* ordered Al$_{0.25}$Ga$_{0.75}$As (Pm$\bar{3}$m, No. 221): DFT (PBEsol) D(E) averaged from about 0.4 eV below to about 0.4 eV above E$_{F}$ 0.480 states/eV per atom
* Mo$_{2}$C (Pbcn, No. 60), W substitutional on Mo, x_W = 12.5%: DFT (LDA) D(E) averaged from about 0.4 eV below to about 0.4 eV above E$_{F}$ 0.542 states/eV per atom